Simulation summary

formula; symmetry; system; theory; remark; result
elementary step CHCHCHCHCH* + * → CHCHCHCHC* + H* on Ru(0001); -; -; RPBE//rev-vdW-DF2; -; activation energy (Ea) relative to the adsorbed reactant state 0.14 eV
a-SiBCN (8 at.% H, Si28B24N54C8H10 supercell); -; one He atom; transition-state theory on r²SCAN+rVV10; "not checked against measurements; the glass is a bond-switching model; uncertain by an order of magnitude or more; a real film may be far more permeable"; "log10 of the permeability coefficient in mol/(m·s·Pa) at infinite dilution and 25 °C, median over 5 simulation cells -18.0; log10 of the permeability coefficient in mol/(m·s·Pa) at infinite dilution and 200 °C, median over 5 simulation cells -16.2; log10 of the permeability coefficient in mol/(m·s·Pa) at infinite dilution and 400 °C, median over 5 simulation cells -15.3"
an antiparallel bilayer of GaS on H-MoTe2 in AbA BaaB stacking; -; sites lettered from the bottom, anions in capitals, strained to a common lattice; optB86b-vdW; not checked against measurements; "absolute VBM position (referenced to the vacuum above) -5.094 eV; CBM energy referenced to the top-surface vacuum level -4.013 eV"
zinc-blende InP; F-43m; O on P's site next to P on In's site, in its lowest form at each charge; DD-r²SCAN; -; "Ω_rel for q = +3 with EF at the valence-band maximum 2.6 Å³; relaxation volume of the defect with charge +3, electron chemical potential at the CBM 44.7 Å³; slope of defect formation energy vs. (001) biaxial tensile strain, charge state +3, Fermi level at VBM -10 meV/%; lowest slope of formation energy vs. tensile strain among defect orientations, uniaxial stress along [110], charge +3, Fermi level at the valence band maximum -28 meV/%; strain coefficient of the formation energy (tension positive) for uniaxial loading along [110] with free lateral relaxation, most positive over orientations, charge +3, Fermi level at EV 18 meV/%"
a-Al2O3 (7.2 OH/nm²); -; "reaction [C6H5N]H* + AlMe3 → [C6H5N]AlMe2* + CH4 (AlMe3 = trimethylaluminium) at a full inhibitor layer of aniline (bound by aniline + OH* → C6H6N* + H2O; 4.5 per nm²), less one molecule per cell,, in-plane cell area 1.11 nm²"; optB88-vdW//r²SCAN+rVV10; "not checked against measurements; one patch of a glass that a learned potential made; the slab has a lower form"; "apparent barrier (transition state vs. separated reactants) -0.08 eV; activation barrier from the adsorbed state 1.00 eV; E(adsorbed products) − E(separated reactants) -1.33 eV; net reaction energy with reactants and products at infinite separation -1.28 eV"
amorphous SiO2 with a surface OH density of 4.1 nm⁻²; -; "band of the rock of CH3 bonded to N (the lower in wavenumber of 2 such; 3 modes per cell) at the reacting site after the step O-H* + SiMe3(NMe2) → O-SiMe2(NMe2)* + CH4, 1.5 nm² per periodic cell"; PBEsol; "not checked against measurements; one small patch, and a learned potential made the glass; the product may have lower forms"; integrated IR absorption intensity per cell, polarised along the surface normal 25 km/mol
the gas-phase dissociative electron attachment e⁻ + SnCl3(NCO) → SnCl2(NCO)⁻ + Cl; -; -; r²SCAN-D4//ωB97X-D3(BJ); not checked against measurements; thermochemical onset at 0 K -0.57 eV
HCN(ads) → CH(ads) + N(ads) on HfN(100) (Hf/N termination); -; -; harmonic transition-state theory on optB88-vdW//rev-vdW-DF2; "the same calculation in rev-vdW-DF2 missed its lab check on barriers; the program warned about an electronic state; a much lower path may exist"; "log₁₀ of the forward rate constant kf (s⁻¹) at 200 °C -14.3; log₁₀ of the forward rate constant kf (s⁻¹) at 300 °C -9.6; log₁₀ of the forward rate constant kf (s⁻¹) at 400 °C -6.3; log₁₀(k_−1/s⁻¹), reverse step, per site with θ = 1 for each reacting adsorbate, T = 300 °C 7.1; common logarithm of the reaction probability per molecule striking the surface from the gas at 300 °C -9.6"
bixbyite indium sesquioxide; Ia-3, no. 206; C-Ga pair (C_O–Ga_In), charge +2, on the In site with 6 O at 2.13 to 2.23 Å, atom: Ga with 3 O at 1.87 to 1.89 Å and 1 C at 1.90 Å, part of the defect; r2SCAN; -; net Bader charge on Ga in the ground state 1.64 e
rhombohedral barium titanium oxide; -; interstitial Al atom (Al_i); DD-RSH-CAM; "a lower state may be missing; this method missed its lab check on levels"; "zero-phonon line for hole capture in charge state +2 3.67 eV; Franck–Condon shift for hole capture at charge +2 1.34 eV; ⟨ħω⟩ (h⁺ capture, initial q = +2) 80 meV; lower-bound estimate of the Huang–Rhys parameter S for hole trapping in charge state +2 16.7; classical barrier for nonradiative hole capture in charge state +2 1.02 eV; luminescence peak if a centre of charge +2 captures a hole radiatively 2.33 eV"
non-crystalline In–Ga–Zn oxide with [In]:[Ga]:[Zn] = 1:1:4; -; O atom (neighbours Ga at 1.83 Å (which has 4 O), Zn at 1.92 Å (4 O), Zn at 1.98 Å (4 O)), pristine, quenched model 2, 1 eV broadening, energies calibrated against the measured ZnO peak; r²SCAN with half a core hole; "such values missed their lab check; a learned potential made the glass"; "photon energy at which the O K-edge absorption cross section first reaches 0.25 Mb 532.28 eV; O K-edge XAS centroid (528–548 eV) 538.77 eV; photon energy of the 1st of 2 absorption maxima at the oxygen K edge 534.5 eV; O K-edge photoabsorption peak location (no. 2 of 2) 536.8 eV"
amorphous Si2N2O surface terminated with 1.7 NH2, 3.4 OH and 3.4 NH groups per nm²; -; reaction O-H* + Ru(EtCp)2 → O-Ru(EtCp)* + EtCpH (Ru(EtCp)2 = bis(ethylcyclopentadienyl)ruthenium), in-plane cell area 1.18 nm²; r²SCAN+rVV10; "one patch of a glass that a learned potential made; the slab has a lower form"; "Bader charge on the reacting O atom in the transition state -1.55 e; Bader charge on the reacting H atom in the transition state 0.29 e; Bader charge on the reacting Ru atom in the transition state 0.79 e"
zircon-type hafnium orthosilicate; -; P at the Si position (P_Si), spin magnetic moments of 1 and 0 μB in charge states -2 and -3, respectively; HSE06; "one charge is never the lowest (negative U); it has rearranged away from the named sites; one vibration describes it poorly; such values missed their lab check"; "Huang-Rhys parameter for charge state -2, from the relaxed geometry of charge state -3 45; effective harmonic phonon energy of the q = -2 potential energy curve in the -2/-3 configuration coordinate diagram 44 meV; Huang-Rhys parameter for charge state -3, from the relaxed geometry of charge state -2 54; effective harmonic phonon energy of the q = -3 potential energy curve in the -2/-3 configuration coordinate diagram 34 meV; luminescence band width at 0 K for capture of a hole by the defect with charge -3 0.46 eV"
polar orthorhombic (Pca21) ZrO2 with La on 6.25% of the cation sites and Nb on 6.25% of the cation sites; -; (001) film at 0% biaxial strain, one quasi-random Zr28La2Nb2O64 cell; LDA; not checked against measurements; "a-axis length 5.231 angstrom; b-axis length 5.052 angstrom; c 5.065 angstrom"
the gas-phase dissociation VOBr⁻ → VO⁻ + Br; -; -; ωB97M-V//ωB97X-D3(BJ); not checked against measurements; energy of dissociation at 0 K 4.44 eV
2H-tungsten disulphide; -; interstitial Ru atom (Ru_i); DD-RSH-CAM; "a lower state may be missing; this method missed its lab check on levels"; "ZPL energy for electron capture by the +1 charge state 1.01 eV; Franck-Condon shift dFC for capture of an electron by a center of charge +1 0.13 eV; avg. phonon energy (e⁻ capture at q = +1) 39 meV; lower bound on the Huang–Rhys factor S for electron capture in charge state +1 3.2; classical electron capture barrier for charge state +1 1.57 eV; photoluminescence peak energy for radiative recombination of a conduction-band electron with the defect in charge state +1 0.89 eV"